First-principles data

Task: estimate the HSE06 result for a C interstitial (Cᵢ) in bixbyite indium(III) oxide (Ia-3) (in the q = +4 charge state).
Answer: minimum principal value of the onsite force-constant tensor Φii of the carbon atom 23.8 eV/Å², on-site IFC of C (intermediate axis) 76.7 eV/Å² and largest eigenvalue of the on-site force-constant matrix of C 80.3 eV/Å²

Q: What does PBEsol give for a C interstitial (Cᵢ) in indium phosphide (InP) (neutral defect with 2 unpaired electrons)?
A: The minimum principal value of the onsite force-constant tensor Φii of the carbon atom is 1.4 eV/Å², the on-site IFC of C (intermediate axis) is 14.0 eV/Å² and the largest eigenvalue of the on-site force-constant matrix of C is 29.9 eV/Å².